{"formula": "tetragonal La₅In₂As", "sg": "I4/mcm", "case": "Sb(As), 1 in 4", "xc": "optPBE-vdW", "electronic density of states near the Fermi level (within about 0.4 eV) [states/eV per atom]": 1.063}
{"formula": "Pb5CdS3Se3", "sg": "Pmm2", "case": "neutral Li interstitial, 24-atom cell", "xc": "DFT-HSE06", "theoretical largest gap near EF [eV]": 0.693, "theoretical energy of the lowest unoccupied state relative to the highest occupied state [eV]": 0.000}
{"formula": "Ba₃Pd₂Ge₄", "case": "(110) film, about 8 Å thick (on the ordered crystal's own axes), with Pt for the outermost Pd", "xc": "BEEF-vdW", "vacuum work function [eV]": 3.38}
{"formula": "K2PtCl6-type Rb₂ZrCl₆", "case": "Clᵢ⁰, 36-atom cell", "xc": "DFT-PBEsol", "total spin moment ms of the cell [Bohr magnetons]": 1, "largest single-site spin moment (m_max) [Bohr magnetons]": 0.341}
{"formula": "Ca2CoCuO4", "sg": "Cmmm", "xc": "WC", "net magnetization [μ_B/atom]": 0.29}
{"formula": "tetragonal NaAlI₄(100) slab", "sg": "I4̄", "case": "7.1 Å film", "xc": "DFT-HSE06", "E_vac − E_VBM [eV]": 7.26}
{"formula": "Pd₅SnSe₂", "case": "V(Se)⁰ in a sheet, 32-atom cell, from the pure elements", "xc": "DFT-r2SCAN", "remark": "doubtful", "E_f [eV]": 1.69}
{"formula": "tetragonal NbPt₉Ga₂", "sg": "P4/mmm", "case": "Si(Ga), 1 in 4", "xc": "DFT-PBEsol", "electronic density of states near the Fermi level (within about 0.4 eV) [states/eV per atom]": 0.399}
{"formula": "Ca2RhNi3Sb4", "sg": "C222", "case": "Fe substituting for Ni (4-fold site), 1 in 9", "xc": "DFT-r2SCAN", "remark": "doubtful: the k-mesh, or the interpolation on it, may be too coarse", "unit cell dimension a [Å]": 6.266, "unit-cell parameter b [Å]": 6.311}
{"formula": "orthorhombic K₂TlCl₃(001) slab", "sg": "Immm", "case": "6.7 Å film", "xc": "HISS", "E_vac − E_VBM [eV]": 5.84}
{"formula": "monoclinic BaTa₂O₆", "sg": "C2/m", "case": "Mo(Ta), 1 in 12", "xc": "SOGGA", "theoretical energy of the lowest unoccupied state relative to the highest occupied state [eV]": 0.389}
{"formula": "Fe5Co3", "sg": "R-3m", "xc": "SOGGA", "electronic density of states near the Fermi level (within about 0.4 eV) [states/eV per atom]": 0.647, "degree of spin polarisation around EF [%]": -38.97, "largest single-site spin moment (m_max) [Bohr magnetons]": 2.727}